DFT (r2SCAN) gives an extra W atom in amorphous HfO2 (charge +3, mean over cells' lowest sites) (remark: a learned potential made the glass) a QTAIM charge of W of 1.98 e and a net spin moment of 1 Bohr magnetons.
r²SCAN on r²SCAN+rVV10 geometries predicts that a W atom (in F5W; bonded to 5 F, and to O of the surface) of the adsorbed product of the step O-H* + WF6 → O-WF5* + HF on hydroxylated bixbyite In2O3(111), with 3.4 bridging OH per nm² (coverage 0.56 per nm²) (remark: the product may have lower forms) has a ground-state Bader charge of W of 3.30 e.
r²SCAN on r²SCAN+rVV10 geometries predicts that a surface W atom (bonded to 10 W, and to Cl and W of the adsorbate; 0.1 Å above the adsorbate-free surface's top heavy atom; one of 4 alike) beside reacted WCl6 (split into Cl4W (on W) and 2 × Cl (on W)) on bare W(110) (coverage 0.88 per nm²) (remark: other products may be lower) has a ground-state Bader charge of W of 0.29 e, a final-state Bader charge of W, including the core-hole charge of -0.31 e and a max–min spread in initial-state W 4f7/2 chemical shifts among like atoms of 0.28 eV.
DFT (r2SCAN) gives a W atom (bonded to 1 H at 1.81 Å and 8 W at 2.64 to 3.33 Å; bonded to the added H; in the electrode's outer plane that the polarization points away from) at interstitial H (1.5 Å into the orthorhombic Hf0.5Zr0.5O2 from the electrode's outer plane that the polarization points away from) in a stack of orthorhombic Hf0.5Zr0.5O2 between W(001) electrodes (remark: one small model of the interface) a ground-state Bader charge of W of -0.02 e.